{"formula": "M-phase (P21/c) Hf₀.₅Zr₀.₅O₂ (1̄11) film with 6 layers of metal ions and vacuum on both sides", "case": "Hf and Zr in alternate planes, with 2 H2O taken up on each face, doped with 1 Ge for Hf per 44 Å² cell, dopants in the second cation layer at the face with the higher vacuum level before doping", "xc": "r2SCAN on r2SCAN+rVV10 geometries", "remark": "not checked against measurements", "energy to incorporate germanium from rutile-structured GeO₂ while expelling monoclinic HfO₂ [eV per Ge]": 0.991}